First-principles data

[HSE06 hybrid DFT] InS in Pnnm, no. 58: net magnetic moment μ = 0.00 μB/atom
[HSE06 hybrid DFT] SrCaS₂ in R3̄m, no. 166: computed lowest direct bandgap = 4.09 eV, computed band gap with SOC = 3.35 eV